formula & symmetry & case & method & remark & result \\
\hline
Cu$_2$Ag$_2$Co & Fmmm, #69 & - & HSE06 & - & calculated E$_g$ 0.0 eV \\
CrPt7 & Fm-3m & - & MACE-MPA-0 (machine-learned potential) & - & polycrystalline shear modulus in the Voigt-Reuss-Hill approximation 74.30 GPa; Young's modulus E in the Hill approximation 202.8 GPa; elastic modulus C$_{11}$ 318.6 GPa; elastic modulus C$_{12}$ 215.0 GPa; elastic modulus C$_{44}$ 94.58 GPa; Poisson's ratio (Hill) 0.365 \\
HgCd$_4$S$_4$Se & P1, #1 & As-on-S substitution (site 4 of 4), 1 in 12 & AM05 & doubtful: it includes the strain energy of another functional's geometry & substitutional energy 2.0 eV \\
AgPd$_2$S$_3$ & P$\bar{3}$m1, #164 & neutral missing S atom, 36-atom cell & r²SCAN & - & calculated max. energy gap near E$_F$ 0.376 eV; calculated energy of the lowest unoccupied state relative to the highest occupied state 0.376 eV \\
Ca$_3$SiS & Imma, #74 & - & GGA-PBEsol & - & elastic Debye temperature θ$_D$ 310.9 K \\
IrSrO$_4$ & C2/c, #15 & - & MACE-MPA-0 (machine-learned potential) & - & polycrystalline shear modulus in the Voigt-Reuss-Hill approximation 21.13 GPa; Young's modulus E in the Hill approximation 56.62 GPa; Poisson's ratio (Hill) 0.340; longitudinal wave velocity of the polycrystalline aggregate 3.752 km/s; polycrystalline transverse sound velocity 1.847 km/s; elastic Debye temperature θ$_D$ 248.4 K \\
2H-CuYO$_2$ & - & Ca-on-Y substitution, 1 in 8 & r²SCAN & - & lattice parameter along the a axis 3.527 Å; cell length c 11.39 Å; mean dopant-site bond length (CN = 6) 2.357 Å; relative change in volume per atom 0.146 % \\
AgCaGe$_2$ & Pnma, #62 & (110) face, 9.2 Å film & r2SCAN+SOC & doubtful: it includes the strain energy of another functional's geometry & γ$_{surf}$ 0.9 J m-2 \\